Computed values

When SrOI2 in R3m is calculated with DFT (r2SCAN), the volume is 32.4 Å³/atom.